## KMo3S3 in P63/m, No. 176
DFT-r2SCAN results
volume: 21.4 Å³/atom

## 6H-perovskite Ba3ZnSb2O9
r²SCANh results
theoretical band gap: 4.10 eV

## Zr2Pd2Sn in P42/mnm, No. 136
DFT-r2SCAN results
bulk modulus: 143 GPa

## ArThSn2O4 in P4/mmm
r²SCAN+rVV10 results
density: 5.73 g/cm³
cohesive energy: 5.32 eV/atom

## WMoO3N in Pc
DFT-r2SCAN results
magnetic moment: 0.00 μB/atom

## Tl3SeF in R3c
DFT-r2SCAN results
volume: 28.7 Å³/atom

## C7P2O3 in P3, No. 143
r²SCAN+rVV10 results
theoretical band gap: 0.00 eV

## SrLaFe2O6 in R-3, No. 148
DFT-r2SCAN results
largest atomic moment: 3.72 μB
magnetisation: 0.40 T
lead of parallel spins over the best other order: -84 meV per magnetic atom

## Os3As4Te2 in P21/c, No. 14
r²SCAN+rVV10 results
volume: 18.9 Å³/atom

## Th3SiAs2 in P4/nmm, No. 129
DFT-r2SCAN results
magnetic moment: 0.00 μB/atom

## Lu9Al7O24 in R-3c, No. 167
DFT-HSE06 results
formation energy: -3.42 eV/atom

## W2Te3S in P1, No. 1, spin-paired calculation
r²SCAN+rVV10 results
density: 8.92 g/cm³
cohesive energy: 4.83 eV/atom